First-principles data

## Rb2TlGe2Cl7 (C2/m)
r2SCAN+rVV10 results
density-of-states mass of conduction electrons: 0.83 m0
effective density of states at the conduction band edge at room temperature: 1.9e+19 cm⁻³
energy separation to the next conduction band: 0.00 eV
effective mass of a hole (m*_h): 0.28 m0
effective hole mass for density of states calculations: 0.56 m0
valence-band effective DOS at room temperature: 1.1e+19 cm⁻³

## orthorhombic Ba₂PtF₆ (Cmce)
r²SCAN results
density-of-states mass of conduction electrons: 18 m0
effective density of states at the conduction band edge at room temperature: 2e+21 cm⁻³
energy separation to the next conduction band: 0.00 eV
effective mass of a hole (m*_h): 7.5 m0
effective hole mass for density of states calculations: 22 m0
valence-band effective DOS at room temperature: 2.6e+21 cm⁻³

## Li4MnPtO6 (C2)
r2SCAN+U results
density-of-states mass of conduction electrons: 1.9 m0
effective density of states at the conduction band edge at room temperature: 6.4e+19 cm⁻³
energy of the next same-spin conduction band above the lowest conduction band: 0.22 eV
energy separation to the opposite-spin conduction band minimum: 0.77 eV
effective mass of a hole (m*_h): 3.3 m0
effective hole mass for density of states calculations: 2.6 m0

## triclinic LiPuO₂(PO₄) (P1̄)
r²SCAN results
density-of-states mass of conduction electrons: 9.6 m0
effective density of states at the conduction band edge at room temperature: 7.5e+20 cm⁻³
energy of the next same-spin conduction band above the lowest conduction band: 0.04 eV
energy separation to the opposite-spin conduction band minimum: 0.32 eV
effective mass of a hole (m*_h): 8.9 m0
effective hole mass for density of states calculations: 11 m0

## ZnBeTe2 (I-42d)
r2SCAN+rVV10 results
density-of-states mass of conduction electrons: 0.72 m0
effective density of states at the conduction band edge at room temperature: 1.5e+19 cm⁻³
energy separation to the next conduction band: 0.05 eV
effective mass of a hole (m*_h): 0.46 m0
effective hole mass for density of states calculations: 1.4 m0
valence-band effective DOS at room temperature: 4e+19 cm⁻³

## orthorhombic CuTaO₃ (Pnma)
r²SCAN results
density-of-states mass of conduction electrons: 2.5 m0
effective density of states at the conduction band edge at room temperature: 9.7e+19 cm⁻³
energy separation to the next conduction band: 0.00 eV
effective mass of a hole (m*_h): 7.2 m0
effective hole mass for density of states calculations: 11 m0
valence-band effective DOS at room temperature: 8.9e+20 cm⁻³

## Ba2Y(CO3)2F3 (Pbcn)
r²SCAN results
density-of-states mass of conduction electrons: 5.8 m0
effective density of states at the conduction band edge at room temperature: 3.5e+20 cm⁻³
energy separation to the next conduction band: 0.00 eV
effective mass of a hole (m*_h): 23 m0
effective hole mass for density of states calculations: 27 m0
valence-band effective DOS at room temperature: 3.5e+21 cm⁻³

## half-Heusler ZrIrAs
r²SCAN results
density-of-states mass of conduction electrons: 0.12 m0
effective density of states at the conduction band edge at room temperature: 1e+18 cm⁻³
energy separation to the next conduction band: 2.07 eV
effective mass of a hole (m*_h): 0.50 m0
effective hole mass for density of states calculations: 1.8 m0
valence-band effective DOS at room temperature: 6.2e+19 cm⁻³

## trigonal PbYAgF₆ (P3̄1c)
r²SCAN results
density-of-states mass of conduction electrons: 0.82 m0
effective density of states at the conduction band edge at room temperature: 1.9e+19 cm⁻³
energy separation to the next conduction band: 0.44 eV
effective mass of a hole (m*_h): 8.1 m0
effective hole mass for density of states calculations: 9.5 m0
valence-band effective DOS at room temperature: 7.4e+20 cm⁻³

## cubic Ac₂Sn₂O₇ (Fd3̄m)
r²SCAN results
density-of-states mass of conduction electrons: 0.30 m0
effective density of states at the conduction band edge at room temperature: 4.1e+18 cm⁻³
energy separation to the next conduction band: 2.55 eV
effective mass of a hole (m*_h): 2.2 m0
effective hole mass for density of states calculations: 4.9 m0
valence-band effective DOS at room temperature: 2.8e+20 cm⁻³

## monoclinic KPbTiCl₆ (Cc)
r2SCAN+U+rVV10 results
density-of-states mass of conduction electrons: 11 m0
effective density of states at the conduction band edge at room temperature: 8.8e+20 cm⁻³
energy of the next same-spin conduction band above the lowest conduction band: 0.00 eV
energy separation to the opposite-spin conduction band minimum: 0.53 eV
effective mass of a hole (m*_h): 12 m0
effective hole mass for density of states calculations: 10 m0

## Ag3NbCl8 (C222)
r2SCAN+rVV10 results
density-of-states mass of conduction electrons: 5.5 m0
effective density of states at the conduction band edge at room temperature: 3.2e+20 cm⁻³
energy separation to the next conduction band: 0.00 eV
effective mass of a hole (m*_h): 1.2 m0
effective hole mass for density of states calculations: 3.8 m0
valence-band effective DOS at room temperature: 1.9e+20 cm⁻³